{"compound": "I loss from SiBr₂I₂* to give SiBr₂I* and I* on the Si-terminated (210) facet of TiSi (axis convention b < c < a)", "method": "harmonic transition-state theory on r2SCAN+rVV10//rev-vdW-DF2", "remark": "the same calculation in rev-vdW-DF2 missed its lab check on barriers; it probably has a faster way to split; no saddle, as the path falls straight to the products; further bonds break past the saddle", "log₁₀(k_−1/s⁻¹), reverse step, per site with θ = 1 for each reacting adsorbate, T = 300 °C": 3.5, "log10 of the reactive sticking probability at 300 °C": 0.0}
{"compound": "dissociation of adsorbed Si₂H₆ into 2 adsorbed SiH₃ on Mo(321) at a Cl precoverage of 7.2 nm⁻²", "system": "supercell area of 1.11 nm²", "method": "harmonic transition-state theory on optB88-vdW//rev-vdW-DF2", "remark": "the same calculation in rev-vdW-DF2 missed its lab check on clean surfaces' barriers; the layer rearranges into a higher form than its reference, and a lower one may exist; only an estimate, as no saddle converged", "log₁₀(k_−1/s⁻¹), reverse step, per site with θ = 1 for each reacting adsorbate, T = 300 °C": -12.4, "log10(sr) at 300 °C, with sr the reactive sticking coefficient without blocking by the layer": -2.0}
{"compound": "reaction Rh(MeCp)* → Rh(cyclo[C(CH2)CHCHCHCH])* + H* on Rh(111)", "method": "harmonic transition-state theory on rev-vdW-DF2", "remark": "this method missed its lab check on barriers; an adsorbate's ring lies on the surface, and has nearly left its metal", "log₁₀(k_−1/s⁻¹), reverse step, per site with θ = 1 for each reacting adsorbate, T = 300 °C": 4.2}
{"compound": "the reaction SiCl* → Cl* + Si* on Si-terminated NbSi2(10-12) precovered with 3.9 N per nm²", "system": "1.53 nm² cell", "method": "harmonic transition-state theory on RPBE//rev-vdW-DF2", "remark": "the surface itself rearranges; the layer rearranges into a lower form than its reference; the layer has a lower arrangement that the search missed; the search may have missed a lower arrangement of the layer", "log₁₀(k_−1/s⁻¹), reverse step, per site with θ = 1 for each reacting adsorbate, T = 300 °C": 8.7}
{"compound": "the reaction Al(CH3)3Cl* + NiCl* → Al(CH3)2Cl* + Ni(CH3)Cl* on Al-terminated NiAl(100)", "method": "harmonic transition-state theory on RPBE//rev-vdW-DF2", "remark": "the saddle has no imaginary mode on a rigid slab; close to its periodic image, so may depend on the cell's size", "log₁₀(k_−1/s⁻¹), reverse step, per site with θ = 1 for each reacting adsorbate, T = 300 °C": -1.6}
{"compound": "reaction Pt(CH2)(CH3)(cod)* → Pt(CH3)(cod)* + CH2* on Pt(111)", "system": "cod: 1,5-cyclooctadiene", "method": "harmonic transition-state theory on r2SCAN+rVV10//rev-vdW-DF2", "remark": "the same calculation in rev-vdW-DF2 missed its lab check on barriers", "log₁₀(k_−1/s⁻¹), reverse step, per site with θ = 1 for each reacting adsorbate, T = 300 °C": 5.4}
{"compound": "surface reaction H₂(a) → 2 H(a) on ruthenium (10-15) precovered with 1.8 dmpd per square nanometre", "system": "1.69 nm² cell, dmpd: 2,4-dimethylpentadienyl", "method": "harmonic transition-state theory on RPBE//rev-vdW-DF2", "log₁₀(k_−1/s⁻¹), reverse step, per site with θ = 1 for each reacting adsorbate, T = 300 °C": 6.1}
{"compound": "H loss from SiH₂Cl₂* to give SiHCl₂* and H* on the Si-terminated (110) facet of Mo₃Si already carrying 8.9 Si adatoms per nm²", "system": "supercell area of 1.35 nm²", "method": "harmonic transition-state theory on RPBE//rev-vdW-DF2", "log₁₀(k_−1/s⁻¹), reverse step, per site with θ = 1 for each reacting adsorbate, T = 300 °C": -0.7, "log10 of the reactive sticking probability at 300 °C": -11.6}
{"compound": "surface reaction SiH₃CH₃(ad) → SiH₂CH₃(ad) + H(ad) on the Si termination of C54-TiSi₂(111) in the presence of 17.6 preadsorbed Ti atoms per nm²", "system": "supercell area of 1.36 nm²", "method": "harmonic transition-state theory on RPBE//rev-vdW-DF2", "remark": "the program warned about an electronic state; an adsorbed state may be short-lived", "log₁₀(k_−1/s⁻¹), reverse step, per site with θ = 1 for each reacting adsorbate, T = 300 °C": 6.9}
{"compound": "the reaction Ti(N(CH3)2)3(NH3)(Cp)* → Ti(N(CH3)2)3(Cp)* + NH3* on N/Ti-terminated TiN(100)", "method": "harmonic transition-state theory on rev-vdW-DF2", "remark": "this method missed its lab check on barriers; only an estimate, as no saddle converged", "log₁₀(k_−1/s⁻¹), reverse step, per site with θ = 1 for each reacting adsorbate, T = 300 °C": 7.7}
{"compound": "surface reaction HI* + O* → OH* + I* on the Co/Si-terminated CoSi₂(110) surface", "method": "harmonic transition-state theory on optB88-vdW//rev-vdW-DF2", "remark": "the same calculation in rev-vdW-DF2 missed its lab check on barriers", "log₁₀(k_−1/s⁻¹), reverse step, per site with θ = 1 for each reacting adsorbate, T = 300 °C": 8.8}
{"compound": "Ta(CH₃O)₄(NH₂)* → Ta(CH₃O)₃(NH₂)* + CH₃O* on the N-terminated ε-TaN(10-11) surface", "method": "harmonic transition-state theory on optB88-vdW//rev-vdW-DF2", "remark": "the same calculation in rev-vdW-DF2 missed its lab check on barriers", "log₁₀(k_−1/s⁻¹), reverse step, per site with θ = 1 for each reacting adsorbate, T = 300 °C": 0.4}
{"compound": "the reaction Co(tmeda)Cl2* + BH2* → Co(tmeda)Cl* + BH2Cl* on Co(0001)", "system": "tmeda: tetramethylethylenediamine", "method": "harmonic transition-state theory on r2SCAN+rVV10//rev-vdW-DF2", "remark": "the same calculation in rev-vdW-DF2 missed its lab check on barriers; a pose with a barely broken bond is lower; its magnetic state may differ from rev-vdW-DF2's; the barrier may be far too high, as the path may not begin at the reactant's lowest pose; the path's real top is probably higher; only an estimate, as no saddle converged; further bonds break past the saddle", "log₁₀(k_−1/s⁻¹), reverse step, per site with θ = 1 for each reacting adsorbate, T = 300 °C": 1.2}
{"compound": "reaction step from WF₆* and AlH₃* to WF₅* and AlH₃F* on the W(110) facet", "method": "harmonic transition-state theory on rev-vdW-DF2", "remark": "this method missed its lab check on barriers; the path may rise further; only an estimate, as no saddle converged", "log₁₀(k_−1/s⁻¹), reverse step, per site with θ = 1 for each reacting adsorbate, T = 300 °C": -14.2}
{"compound": "the reaction SiH2I2* → SiH2I* + I* on Si-terminated IrSi(011) (axes b < a < c) precovered with 19.1 Ir per nm²", "system": "1.57 nm² cell", "method": "harmonic transition-state theory on r2SCAN+rVV10//rev-vdW-DF2", "remark": "the same calculation in rev-vdW-DF2 missed its lab check on clean surfaces' barriers; the surface itself rearranges; an adsorbed state may be short-lived; the saddle is mainly another motion than the bond's breaking", "log₁₀(k_−1/s⁻¹), reverse step, per site with θ = 1 for each reacting adsorbate, T = 300 °C": -9.0}
{"compound": "SiI₃CH₃* → SiI₂CH₃* + I* on the Sc/Si-terminated ScSi(010) surface (lattice constants c < a < b)", "method": "harmonic transition-state theory on r2SCAN+rVV10//rev-vdW-DF2", "remark": "the same calculation in rev-vdW-DF2 missed its lab check on barriers; it probably has a faster way to split; an earlier saddle may be higher; a reactant or product has no intact minimum", "log₁₀(k_−1/s⁻¹), reverse step, per site with θ = 1 for each reacting adsorbate, T = 300 °C": -3.1}